First-principles data

1. monoclinic hafnium oxide, Y-for-Hf substitution adjacent to the Cu interstitial ($\mathrm{Y_{Hf}}$–$\mathrm{Cu_{i}}$), defect charge of -2: r²SCAN Bader charge of O (one atom 1.6 Å from the defect's centre) -1.28 e, Bader charge of O (one atom 1.9 Å from the defect's centre) -1.37 e, Bader charge of O (one atom 2.3 Å from the defect's centre, the lower in value of 2 sorts there) -1.38 e, Bader charge of O (one atom 2.3 Å from the defect's centre, the higher in value of 2 sorts there) -1.32 e, Bader charge of O (one atom 2.6 Å from the defect's centre) -1.30 e, Bader charge of Hf (one atom 2.6 Å from the defect's centre) 2.58 e
2. silylated SiO$_{2}$ (α-cristobalite, (101) face) with 2.4 –OSi(CH₃)₃ and 2.4 residual OH per nm², surface O atom (bonded to H and Si, and to Al of the adsorbate; 3.4 Å below the adsorbate-free surface's top heavy atom) beside intact adsorbed AlMeCl2, adsorbate coverage of 0.61 per nm²: r²SCAN on r²SCAN+rVV10 geometries (remark: one of several forms of this termination) Bader charge of O (ground state) -1.54 e, Bader charge of O (with the core hole, counting its charge) -0.96 e
3. hexagonal La2O3 in P-3m1, Ge on La's site next to Ge on La's site, charge -2, on the O site with 4 La at 2.37 to 2.45 Å, atom: O with 1 Ge at 1.83 Å and 2 La at 2.35 to 2.46 Å, part of the defect: r²SCAN Bader charge of O (ground state) -1.35 e